At the PET-OMAD-S (machine-learned potential) level, orthorhombic SrAg2Au3 in Cmmm shows a V/N of 21 Å3/atom.